Within DD-PBE0, a substitutional fluorine impurity (F_O) in amorphous In-Ga-Zn-O of composition In:Ga:Zn = 2:1:1 (threefold O site in the pristine host with Ga at 1.87 Å and In at 2.10 and 2.25 Å, EF = EC, ½F₂ and ½O₂ as references) (remark: a learned potential made the glass; not checked against measurements; one site in one model) is found to have a formation energy (charge +1) of -0.82 eV and a formation energy (charge -1) of 0.43 eV. Within RPBE//rev-vdW-DF2, NH2 adsorbed on Rh(111) precovered with 2.0 CH2CHCH2 per nm² (1.01 nm² cell) (remark: the same calculation in rev-vdW-DF2 missed its lab check on clean surfaces) is found to have a formation energy (against NH3(g) and H2(g)) of 0.19 eV and a change in adsorption energy from the clean surface (positive if weaker) of 0.12 eV. CH₂C/t-MoSi₂(112) (Si-terminated) was studied in r²SCAN+rVV10//rev-vdW-DF2 (remark: the same calculation in rev-vdW-DF2 missed its lab check; the surface itself rearranges), where its formation energy (against CH4(g) and H2(g)) equals 2.25 eV. Ir(CO)/Ir(211) was studied in r²SCAN+rVV10//rev-vdW-DF2 (remark: the same calculation in rev-vdW-DF2 missed its lab check), where its formation energy (against Ir(s), CH4(g), H2O(g) and H2(g)) equals 0.94 eV. Within r²SCAN+rVV10//rev-vdW-DF2, CHC(O)CHCC(C)CC/Ru(10-11) (remark: the same calculation in rev-vdW-DF2 missed its lab check) is found to have a formation energy (against CH4(g), H2O(g) and H2(g)) of 10.05 eV. oxygen vacancy in amorphous In–Ga–Zn–O (In:Ga:Zn = 4:2:3) (site average, EF at the conduction-band edge, referenced to ½O₂) was studied in HSE06 (relaxed in HSE06) (remark: a learned potential made the glass; not checked against measurements; some of its traps are shallow in r2SCAN, and may ionise in a larger cell), where its formation energy (charge 0) equals 3.43 eV. a Si vacancy (V_Si) near the interface of SiO₂ with the polar basal faces of 4H-SiC (3.2 Å into the 4H-SiC from interface 1, the Si face, (0001), of 4H-SiC against SiO2, at a site bonded to 4 C, Fermi level at the VBM of 4H-SiC, against Si) was studied in DFT-HSE06 (remark: one site in one model; not checked against measurements), where its formation energy (charge -1) equals 9.35 eV, its formation energy (charge -2) equals 11.46 eV, its formation energy (charge -3) equals 14.21 eV and its formation energy (charge -4) equals 17.46 eV. Within DFT-r2SCAN, a-InGaZnO₄ with interstitial O (at a site where it rests at charge 0 as a peroxide ion, with O bonded to Zn at 1.97 Å, Zn at 2.02 Å, In at 2.52 Å, and O bonded to Ga at 1.92 Å, In at 2.23 Å, Fermi level at the conduction band minimum, against ½O2) (remark: a learned potential made the glass; not checked against measurements, and a related check on crystals missed; one site in one model) is found to have a formation energy (charge 0) of 0.80 eV and a formation energy (charge -2) of -0.56 eV.